Mg2AuCu3 [No. 166] by r2SCAN => crystal density 7.952 g cm⁻³, mean nearest-neighbor separation 2.634 angstrom, a 4.935 angstrom, c 12.96 angstrom, mean distance between the gold site and the 12 closest atoms 2.748 angstrom
ordered Sc0.5Al0.5N [No. 160], pressure: 12 GPa by PBE0 => calculated smallest direct gap 5.182 eV
SbInO3 [Pnma] by MACE-MPA-0 (machine-learned potential) => E_f -1.5 eV/atom
TiGeO4 [No. 88], in the unit cell of HfGeO4 by r2SCAN => calculated smallest direct gap 2.836 eV
ordered In0.25Al0.75Sb0.75As0.25 [No. 160] by PBEsol => lowest Γ-point phonon frequency excluding acoustic modes (imaginary reported as negative) 31.76 1/cm
HfPdCu [No. 129] by PBEsol => lowest Γ-point phonon frequency excluding acoustic modes (imaginary reported as negative) 75.68 1/cm, 300 K lattice-scattering resistivity in the basal plane 11.55 μΩ cm, phonon contribution to the c-axis resistivity at room temperature 17.96 μΩ cm, electron-phonon coupling parameter 0.226, average distance an electron travels between collisions at room temperature 14.96 nm
Co2GaBiO6 [No. 146] by HSE06 (remark: not the ground state) => calculated bandgap 0.0 eV
Nb3C [No. 63], in the unit cell of V3C by PBEsol => D(E) averaged from about 0.2 eV below to about 0.2 eV above EF 0.459 states/eV per atom
Al6PAs5 [P-4m2] by r2SCAN => E_f -0.6 eV/atom
CaLaN4 [No. 5] by LDA => D(E) averaged from about 0.2 eV below to about 0.2 eV above EF 0.490 states/eV per atom
ScV2N3 [No. 71] by rSCAN => E_f -1.5 eV/atom
Ca2AuCuP2 [No. 187], biaxial ε∥ = -1%, (10-10) plane by v2-sregTM => D(E) averaged from about 0.2 eV below to about 0.2 eV above EF 0.200 states/eV per atom
Si [C2/m] by r2SCAN => calculated smallest direct gap 0.720 eV; vs expt.: Si (phase not stated): smallest direct gap 3.4 eV (4.2 K, at the Γ point)
SrO2 [No. 15], pressure: 10 GPa by PBEsol => lowest Γ-point phonon frequency excluding acoustic modes (imaginary reported as negative) 85.86 1/cm
ordered Mg0.5Cd1.5PbO4 [No. 166] by r2SCAN => V/N 14 A^3/atom
MgCd2ZnO4 [Imma] by MACE-MPA-0 (machine-learned potential) => E_f -1.6 eV/atom
Pb3ZnSTe3 [No. 38] by HSE06 => calculated smallest direct gap 1.230 eV
Ni7Cu [Fm-3m] by r2SCAN (remark: without LO-TO splitting) => highest optical phonon frequency at Γ 307 1/cm
KTlS [No. 156] by r2SCAN => mean clamped-ion dielectric constant 5.081, n∞ (orientational average) 2.254
LuScV2O8 [I-4m2] by HISS => electron effective mass m* 1.06 m0
MgInGa4S8 [F-43m], -3% uniaxial strain along [111] by CHGNet 0.3.0 (machine-learned potential) => V/N 21 A^3/atom
Ba2LuO3Br [No. 129] by r2SCAN+D3(BJ) => εs 22
ordered AlP0.5Sb0.5 [No. 156], biaxial ε∥ = +3%, (0001) plane by SCAN0 => V/N 25 A^3/atom
SrZnC2O6 [No. 148], biaxial ε∥ = +0.75%, (10-10) plane by r2SCAN => c 16.76 angstrom, crystal density 3.891 g cm⁻³, mean nearest-neighbor separation 1.491 angstrom, shortest Sr–neighbor distance in the first coordination shell 2.537 angstrom, maximum first-shell bond length around strontium 2.547 angstrom, out-of-plane strain ε⊥ for the (10-10) orientation -0.699 %